DFT results

PdAg2S (Cmcm) by r2SCAN+rVV10 → heat of formation -0.2 eV atom⁻¹
CsMn2SbBr2 (P-4m2) by r2SCAN → heat of formation -0.9 eV atom⁻¹
CaCu4O3 (Pmma) by r2SCAN → heat of formation -1.1 eV atom⁻¹
(CH3F)2(Cl2) (P21/c) by rev-vdW-DF2 → heat of formation -0.5 eV atom⁻¹
Nb2VO7 (C2/c) by r2SCAN+U+rVV10 → heat of formation -2.8 eV atom⁻¹
Hf4S5 (Cm) by r2SCAN+rVV10 → heat of formation -1.7 eV atom⁻¹
MgAg4Bi2 (P3) by r2SCAN+rVV10 → heat of formation 0.1 eV atom⁻¹
Fr2SrCdAt6 (P21/c) by r2SCAN+rVV10 → heat of formation -1.3 eV atom⁻¹
GdB2C (R-3m) by r2SCAN → heat of formation -0.5 eV atom⁻¹
Mg2Sc2Se5 (P-3m1) by r2SCAN+rVV10 → heat of formation -1.6 eV atom⁻¹
ST12 germanium by r2SCAN → heat of formation 0.2 eV atom⁻¹
Ni2InSb3 (P-6m2) by r2SCAN+rVV10 → heat of formation 0.0 eV atom⁻¹
WFe3 (Cmcm) by r2SCAN → heat of formation 0.2 eV atom⁻¹
TiAsO3 (P21/c) by r2SCAN+U+rVV10 → heat of formation -2.4 eV atom⁻¹
TiFe3Ga2 (P-3m1) by r2SCAN → heat of formation -0.1 eV atom⁻¹
CsCl-type strontium monoxide by r2SCANh → heat of formation -2.6 eV atom⁻¹; vs experimental value: SrO (NaCl type, Fm-3m): formation enthalpy = -592 kJ/mol, or -3.068 eV/atom (298 K)
SrNi2C2 (P4/mbm) by r2SCAN → heat of formation 0.0 eV atom⁻¹
TaNiB (Pmmn) by r2SCAN → heat of formation -0.6 eV atom⁻¹
Ca4Lu2Mn3Al9 (C2) by r2SCAN → heat of formation -0.3 eV atom⁻¹
HfCO4 (P21) by r2SCAN+rVV10 → heat of formation -2.6 eV atom⁻¹
Fe2PdSb6 (P21212) by r2SCAN+rVV10 → heat of formation -0.1 eV atom⁻¹
FeSi3 (P-1) by r2SCAN → heat of formation -0.1 eV atom⁻¹
Hf3TiN5 (C2/m) by r2SCAN → heat of formation -1.9 eV atom⁻¹
AlGeSe (R-3m) by r2SCAN+rVV10 → heat of formation -0.6 eV atom⁻¹
NdCoGe (P4/nmm) by r2SCAN → heat of formation -0.6 eV atom⁻¹
In2B (P6/mmm) by r2SCAN → heat of formation 0.2 eV atom⁻¹
Mo3Te5 (Pm) by r2SCAN+rVV10 → heat of formation -0.3 eV atom⁻¹
MgNiGe3As4 (P3m1) by r2SCAN+rVV10 → heat of formation -0.1 eV atom⁻¹
ScGeNbO6 (Pna21) by r2SCAN → heat of formation -2.8 eV atom⁻¹
Mg5P3 (R-3m) by r2SCAN+rVV10 → heat of formation -0.6 eV atom⁻¹
Tm5OsTe4 (I4/mmm) by r2SCAN+rVV10 → heat of formation -1.2 eV atom⁻¹
NbVS3 (P-1) by r2SCAN+rVV10 → heat of formation -1.3 eV atom⁻¹